Calculated properties

[r²SCAN] NiCu4Zn (Cmmm): bulk modulus B = 165 GPa
[r²SCAN] CaZnSiO4 (Pnma): bulk modulus B = 115 GPa
[r²SCAN+rVV10] Tl4Ag3AuTi2Te8 (P222): bulk modulus B = 26 GPa
[r²SCAN] Mg2RhCu3 (R-3m): bulk modulus B = 120 GPa